Simulation summary

Crystal & Case & Theory & Strain energy Es [meV atom⁻¹] & Average in-plane stress (tensile positive) [GPa] \\
\hline
calomel (HgCl) & under biaxial strain of +2% in the (100) plane, other dimensions fixed & r²SCAN+D3(BJ) & 4.093 & 1.302 \\